Formula	Functional	Remark	Result
glassy Zn-In-O (cation ratio Zn:In = 66:34)	r²SCAN+rVV10	a learned potential made the glass	density 6.092 g/cm3; modulus of elasticity 94.6 GPa; mean cationic coordination number ⟨CN⟩ 4.61; mean bond length ⟨d⟩ 2.053 Å; formation energy -1.62 eV/atom
melt-quenched amorphous Ni–W–B (50 at.% Ni, 15 at.% W and 35 at.% B)	r²SCAN	a learned potential made the glass	density 10.35 g/cm3; mean bond length ⟨d⟩ 2.371 Å; formation energy -0.0853 eV/atom
glassy Si-Zr-Y-O-N (cation ratio Si:Zr:Y = 67:17:16, N/(N+O) = 0.33)	r²SCAN+rVV10	a learned potential made the glass	density 3.584 g/cm3; modulus of elasticity 115 GPa; mean cationic coordination number ⟨CN⟩ 4.67; mean bond length ⟨d⟩ 1.918 Å; formation energy -2.53 eV/atom
glassy hafnium lanthanum silicon oxide (La/(Hf+La+Si) = 0.18, Si/(Hf+La+Si) = 0.05)	r²SCAN+rVV10	a learned potential made the glass	density 8.598 g/cm3; modulus of elasticity 129 GPa; mean cationic coordination number ⟨CN⟩ 6.38; mean bond length ⟨d⟩ 2.167 Å; formation energy -3.72 eV/atom
glassy Ge–Sb–Te–Se (25 at.% Ge, 20 at.% Sb, 16 at.% Te and 39 at.% Se)	r²SCAN+rVV10	a learned potential made the glass	density 5.127 g/cm3; modulus of elasticity 22.5 GPa; mean coordination 2.76; mean bond length ⟨d⟩ 2.608 Å; formation energy -0.0952 eV/atom
amorphous Ti85Te15 oxide	r²SCAN with HSE06's shift	a learned potential made the glass	computed optical band gap (Tauc) 3.79 eV; n at 633 nm 2.388
glassy TaLaHfOx (Ta:La:Hf = 50:44:6)	r²SCAN+rVV10	a learned potential made the glass	density 7.327 g/cm3; modulus of elasticity 80.7 GPa; mean cationic coordination number ⟨CN⟩ 6.50; mean bond length ⟨d⟩ 2.244 Å; formation energy -3.44 eV/atom
glassy BSiZnOx (B:Si:Zn = 43:32:25)	r²SCAN+rVV10	a learned potential made the glass	density 2.791 g/cm3; modulus of elasticity 51.1 GPa; mean cationic coordination number ⟨CN⟩ 3.67; mean bond length ⟨d⟩ 1.635 Å; formation energy -2.48 eV/atom
glassy Ge–As–S (15 at.% Ge, 19 at.% As and 66 at.% S)	r²SCAN+D3	a learned potential made the glass	computed gap without tail states 2.41 eV
glassy silicon magnesium boron oxide (Mg/(Si+Mg+B) = 0.16, B/(Si+Mg+B) = 0.07)	r²SCAN+rVV10	a learned potential made the glass	mean bond length ⟨d⟩ 1.680 Å; formation energy -2.93 eV/atom
glassy titanium lead oxide (Pb/(Ti+Pb) = 0.19)	r²SCAN+rVV10	a learned potential made the glass	density 5.048 g/cm3; modulus of elasticity 95.6 GPa; mean cationic coordination number ⟨CN⟩ 5.80; mean bond length ⟨d⟩ 2.081 Å; formation energy -3.04 eV/atom
glassy AsSe (atomic ratio As:Se = 10:90)	r²SCAN	a learned potential made the glass	static relative permittivity 8.78